Simulation summary

A defect pair of gold at a substitutional site and interstitial chromium (Au$_\text{Si}$–Cr$_\text{i}$) in Si (charge -1, spin 2, about Cs symmetry, nucleus: Au with 4 Si at 2.32 to 2.48 Å and 1 Cr at 2.59 Å, part of the defect, 2.59 Å from the atom with the most spin) was studied in DD-PBE0 on HSE06 geometries (remark: transition-metal guests' couplings missed their lab check; sensitive to the k-mesh; rough, as it's sensitive to the k-mesh), where its isotropic ¹⁹⁷Au hyperfine coupling a equals 10.8 MHz and its axial ¹⁹⁷Au hyperfine coupling b (A∥ = a + 2b) equals -2.13 MHz.